Computed values

formula	symmetry	theory	result
intermetallic Ba6Pt2Cu	#12	r2SCAN+rVV10	Ba–Pt nearest-neighbor distance 3.08 Å; Ba–Cu nearest-neighbor distance 3.20 Å
intermetallic La3Pt4In4	#71	r2SCAN	electronic density of states N(EF) with SO coupling 0.49 per eV per atom